DFT results

Compound & Space group & Theory & Average DOS within approximately ±0.4 eV of the Fermi level [states/eV per atom] \\
\hline
AlB2-type magnesium diboride & P6/mmm, hexagonal & PBEsol & 0.228 \\